DFT results

Calculations on MoGeP [P4/nmm] with LDA yield a density of states within about 0.2 eV of the Fermi energy of 0.778 states/eV per atom.
With WC, we obtain for CrB-type YGe (ε_biax = -1.6% in the (001) plane) a density of states within about 0.2 eV of the Fermi energy of 0.537 states/eV per atom and an average band velocity magnitude at E_F of 4.327 10⁵ m/s.
Calculations on ZrNb3C3 [R3m] (at a pressure of 3 GPa) with N12 (remark: doubtful: the average over energy may be far from the value at the Fermi level itself, and can even change the other way) yield a density of states within about 0.2 eV of the Fermi energy of 0.623 states/eV per atom.
Calculations on Au7Si [Fm-3m] with HSE06 yield a density of states within about 0.2 eV of the Fermi energy of 0.270 states/eV per atom.
With WC, we obtain for Ti3N2 [R-3c] (keeping the Zr3N2 lattice) a density of states within about 0.2 eV of the Fermi energy of 0.635 states/eV per atom.
Calculations on FeCoNi2 [P4/mmm] (ε_biax = +1% in the (001) plane) with r2SCAN+SOC yield a density of states within about 0.2 eV of the Fermi energy of 0.575 states/eV per atom, a highest spin moment of any atom of 3.020 Bohr magnetons and a largest orbital moment magnitude on any atom of 0.070 Bohr magnetons.
Calculations on HfZrNbTe6 [P3m1] (ε_biax = -0.8% in the (0001) plane) with LDA yield a density of states within about 0.2 eV of the Fermi energy of 0.494 states/eV per atom.
Calculations on ScTiCu [P4/nmm] with r2SCAN+SOC yield a density of states within about 0.2 eV of the Fermi energy of 1.249 states/eV per atom.